Simulation summary

HSE06 predicts that Ca replacing Hf next to W replacing Hf in m-HfO2 (charge -1, spin 1/2, about C1 symmetry, nucleus: O with 1 W at 1.90 Å, 1 Hf at 2.07 Å and 1 Ca at 2.38 Å, 1.9 Å from the atom with the most spin) (remark: the sign means little, as η is near 1) has a quadrupole coupling eQVzz/h of ¹⁷O of -3.14 MHz and a field-gradient asymmetry η of 0.94.